| Crystal | Case | Method | Remark | Electric quadrupole coupling constant C_Q of the ²H nucleus [MHz] | Electric field gradient asymmetry parameter |
|---|---|---|---|---|---|
| amorphous oxide with a metal composition of In:Ga:Zn = 2:1:3 | H atom (of a hydroxyl; nearest O at 0.967 and 2.56 Å; its O has Zn at 2.05 Å (which has 4 O), Zn at 2.13 Å (4 O), In at 2.29 Å (6 O)) at interstitial H (charge -1; as a hydroxyl; nearest metals Zn at 2.5 Å, Zn at 2.6 Å, In at 2.8 Å, Ga at 3.0 Å and In at 3.2 Å) | r²SCAN | such values missed their lab check, which had only other elements; a learned potential made the glass; it may ionize in a larger cell; metals trap two of the electrons, and in HSE06 such forms are almost never as stable as charge +1; includes a lasting rearrangement of the glass | 0.302 | 0.03 |
| amorphous oxide with a metal composition of In:Ga:Zn = 2:3:1 | H atom (neighbours In at 1.96 Å (which has 5 O), In at 2.02 Å (4 O); nearest O at 2.55 and 2.64 Å) at interstitial H (charge -1; as H on metal; nearest metals In at 2.0 Å, In at 2.0 Å, Ga at 2.6 Å, Zn at 3.2 Å and In at 3.3 Å) | HSE06 on r2SCAN geometries | such values missed their lab check, which had only other elements; a learned potential made the glass; usually not the lowest form at this charge | 0.048 | 0.13 |
| amorphous oxide with a metal composition of In:Ga:Zn = 1:3:6 | H atom (neighbours Zn at 1.69 Å (which has 4 O), Zn at 1.91 Å (4 O), Zn at 2.00 Å (4 O); nearest O at 2.58 and 2.59 Å) at interstitial H (charge -1; as H on metal; nearest metals Zn at 1.7 Å, Zn at 1.9 Å, Zn at 2.0 Å, Zn at 3.1 Å and Zn at 3.4 Å) | r²SCAN | such values missed their lab check, which had only other elements; a learned potential made the glass; usually not the lowest form at this charge; includes a lasting rearrangement of the glass | -0.038 | 0.86 |
| amorphous oxide with a metal composition of In:Ga:Zn = 2:1:2 | H atom (of a hydroxyl; nearest O at 0.966 and 2.72 Å; its O has Zn at 2.07 Å (which has 3 O), In at 2.24 Å (6 O), Zn at 2.25 Å (5 O)) at interstitial H (charge -1; as a hydroxyl; nearest metals Zn at 2.6 Å, Zn at 2.7 Å, In at 2.7 Å, Ga at 3.0 Å and Zn at 3.2 Å) | r²SCAN | such values missed their lab check, which had only other elements; a learned potential made the glass; it may ionize in a larger cell; metals trap two of the electrons, and in HSE06 such forms are almost never as stable as charge +1; includes a lasting rearrangement of the glass | 0.306 | 0.04 |
| amorphous In-Ga-Zn oxide (In:Ga:Zn = 3:1:2) | H atom (neighbours Ga at 1.64 Å (which has 4 O), In at 2.16 Å (5 O); nearest O at 2.42 and 2.56 Å) at an O vacancy with one H 2.0 Å away (charge -1; as H on metal; the missing O was bonded to 3 In; the metals nearest to the vacant site are In at 1.7 Å, In at 1.7 Å, In at 2.2 Å, Ga at 3.6 Å and Ga at 3.6 Å) | HSE06 on r2SCAN geometries | such values missed their lab check, which had only other elements; a learned potential made the glass; metals trap two of the electrons, and in HSE06 such forms are almost never as stable as charge +1 | 0.057 | 0.34 |
| amorphous oxide with a metal composition of In:Ga:Zn = 1:1:2 | H atom (neighbours Zn at 1.64 Å (which has 3 O), Ga at 2.02 Å (4 O); nearest O at 2.39 and 2.65 Å) at an O vacancy with one H 3.1 Å away (charge -1; as H on metal; the missing O was bonded to 1 In, 1 Ga and 2 Zn; the metals nearest to the vacant site are In at 1.7 Å, In at 2.1 Å, Zn at 2.2 Å, Ga at 2.7 Å and Zn at 3.2 Å) | LAK on r2SCAN geometries | such values missed their lab check, which had only other elements; a learned potential made the glass; metals trap two of the electrons, and in HSE06 such forms are almost never as stable as charge +1; includes a lasting rearrangement of the glass | 0.059 | 0.23 |
| amorphous Ga-Zn oxide (Ga:Zn = 1:2) | H atom (neighbours Zn at 1.60 Å (which has 3 O), Zn at 1.76 Å (4 O); nearest O at 2.47 and 2.49 Å) at an O vacancy holding one H (charge -1; as H on metal; the missing O was bonded to 1 Ga and 2 Zn; nearest metals Zn at 1.3 Å, Zn at 2.0 Å, Ga at 2.7 Å, Ga at 3.2 Å and Ga at 3.4 Å) | LAK on r2SCAN geometries | such values missed their lab check, which had only other elements; a learned potential made the glass; metals trap two of the electrons, and in HSE06 such forms are almost never as stable as charge +1 | 0.052 | 0.86 |
| amorphous Ga-Zn-O with Ga:Zn = 1:1 | H atom (neighbours Zn at 1.58 Å (which has 3 O), Zn at 1.89 Å (4 O); nearest O at 2.61 and 2.74 Å) at an O vacancy with one H 2.2 Å away (charge -1; as H on metal; the missing O was bonded to 1 Ga and 3 Zn; the metals nearest to the vacant site are Zn at 1.5 Å, Zn at 1.9 Å, Zn at 2.1 Å, Ga at 2.3 Å and Ga at 3.4 Å) | r²SCAN | such values missed their lab check, which had only other elements; a learned potential made the glass; the structure isn't a minimum in HSE06; metals trap two of the electrons | 0.062 | 0.32 |
| amorphous Ga-Zn-O with Ga:Zn = 1:5 | H atom (neighbours Zn at 1.72 Å (which has 2 O), Zn at 1.80 Å (3 O); nearest O at 2.75 and 2.79 Å) at an O vacancy holding one H (charge -1; as H on metal; the missing O was bonded to 4 Zn; nearest metals Zn at 1.6 Å, Zn at 1.8 Å, Zn at 1.8 Å, Zn at 2.5 Å and Zn at 3.4 Å) | LAK on r2SCAN geometries | such values missed their lab check, which had only other elements; a learned potential made the glass; metals trap two of the electrons, and in HSE06 such forms are almost never as stable as charge +1 | 0.064 | 0.12 |
| amorphous In-Ga-Zn oxide (In:Ga:Zn = 1:3:2) | H atom (neighbours Ga at 1.55 Å (which has 3 O); nearest O at 2.49 and 2.52 Å) at an O vacancy with one H 3.9 Å away (charge -1; as H on metal; the missing O was bonded to 2 Ga and 1 Zn; the metals nearest to the vacant site are Zn at 1.2 Å, Ga at 1.8 Å, Ga at 2.2 Å, Zn at 3.1 Å and Zn at 3.6 Å) | LAK on r2SCAN geometries | such values missed their lab check, which had only other elements; a learned potential made the glass; metals trap two of the electrons, and in HSE06 such forms are almost never as stable as charge +1; includes a lasting rearrangement of the glass | 0.080 | 0.09 |
| amorphous InGaZnO4 of low density (5.53 g/cm³) | H atom (neighbours Zn at 1.66 Å (which has 3 O), Zn at 1.68 Å (3 O); nearest O at 2.76 and 2.76 Å) at two interstitial H from a split H2 (charge 0; as one H on metal and a hydroxyl; the metals nearest to either H are Zn at 1.7 Å, Zn at 1.7 Å, Zn at 2.3 Å, Ga at 2.4 Å and Ga at 2.6 Å) | HSE06 on r2SCAN geometries | such values missed their lab check, which had only other elements; a learned potential made the glass | 0.055 | 0.65 |
| amorphous In-Ga-Zn oxide (In:Ga:Zn = 3:1:1) | H atom (neighbours Ga at 1.79 Å (which has 4 O), In at 1.80 Å (4 O); nearest O at 2.50 and 2.55 Å) at an O vacancy with one H 2.1 Å away (charge -1; as H on metal; the missing O was bonded to 1 In and 3 Zn; the metals nearest to the vacant site are Zn at 1.6 Å, Zn at 1.9 Å, In at 2.0 Å, Zn at 2.7 Å and Zn at 3.3 Å) | LAK on r2SCAN geometries | such values missed their lab check, which had only other elements; a learned potential made the glass; it may ionize in a larger cell; metals trap two of the electrons, and in HSE06 such forms are almost never as stable as charge +1 | 0.074 | 0.17 |
| amorphous In-Ga-Zn oxide (In:Ga:Zn = 3:2:1) | H atom (neighbours Zn at 1.66 Å (which has 3 O), Ga at 1.74 Å (4 O); nearest O at 2.50 and 2.58 Å) at an O vacancy holding one H (charge -1; as H on metal; the missing O was bonded to 1 In, 1 Ga and 1 Zn; nearest metals In at 1.9 Å, Ga at 2.0 Å, Zn at 2.4 Å, In at 2.5 Å and Ga at 3.0 Å) | LAK on r2SCAN geometries | such values missed their lab check, which had only other elements; a learned potential made the glass; it may ionize in a larger cell; metals trap two of the electrons, and in HSE06 such forms are almost never as stable as charge +1; includes a lasting rearrangement of the glass | 0.052 | 0.60 |
| am-Ga2O3 | H atom (neighbours Ga at 1.52 Å (which has 3 O); nearest O at 2.44 and 2.44 Å) at an O vacancy holding two H (charge 0; as two H on metals; the missing O was bonded to 3 Ga; nearest metals Ga at 1.9 Å, Ga at 2.2 Å, Ga at 2.6 Å, Ga at 2.7 Å and Ga at 2.9 Å) | LAK on r2SCAN geometries | such values missed their lab check, which had only other elements; a learned potential made the glass | 0.097 | 0.09 |
| amorphous oxide with a metal composition of In:Ga:Zn = 5:1:3 | H atom (of a hydroxyl; nearest O at 0.986 and 1.72 Å; its O has In at 2.25 Å (which has 3 O), In at 2.27 Å (6 O), In at 2.34 Å (6 O)) at interstitial H (charge -1; as a hydroxyl; nearest metals In at 2.3 Å, Zn at 2.5 Å, In at 2.5 Å, In at 2.7 Å and Zn at 3.0 Å) | HSE06 on r2SCAN geometries | such values missed their lab check, which had only other elements; a learned potential made the glass; metals trap two of the electrons, and in HSE06 such forms are almost never as stable as charge +1; includes a lasting rearrangement of the glass | 0.233 | 0.04 |
| amorphous In-Zn-O with In:Zn = 1:1 | H atom (neighbours Zn at 1.65 Å (which has 3 O), In at 1.82 Å (4 O); nearest O at 2.72 and 2.91 Å) at an O vacancy holding one H (charge +1; as H on metal; the missing O was bonded to 1 In and 2 Zn; nearest metals Zn at 1.8 Å, In at 2.1 Å, Zn at 2.4 Å, Zn at 3.4 Å and Zn at 3.5 Å) | r²SCAN | such values missed their lab check, which had only other elements; a learned potential made the glass; the structure isn't a minimum in HSE06 | 0.062 | 0.53 |
| amorphous In-Ga-Zn oxide (In:Ga:Zn = 1:4:1) | H atom (neighbours Ga at 1.63 Å (which has 4 O), Zn at 1.80 Å (3 O); nearest O at 2.34 and 2.42 Å) at interstitial H (charge -1; as H on metal; nearest metals Ga at 1.6 Å, Zn at 1.8 Å, Ga at 2.8 Å, Ga at 2.9 Å and Ga at 3.0 Å) | r²SCAN | such values missed their lab check, which had only other elements; a learned potential made the glass; usually not the lowest form at this charge | 0.070 | 0.18 |
| amorphous In-Zn-O with In:Zn = 2:1 | H atom (of a hydroxyl; nearest O at 0.983 and 1.97 Å; its O has In at 2.25 Å (which has 6 O), In at 2.29 Å (6 O), In at 2.30 Å (6 O)) at interstitial H (charge +1; as a hydroxyl; nearest metals Zn at 2.4 Å, In at 2.5 Å, In at 2.6 Å, In at 2.7 Å and Zn at 2.8 Å) | r²SCAN | such values missed their lab check, which had only other elements; a learned potential made the glass | 0.242 | 0.09 |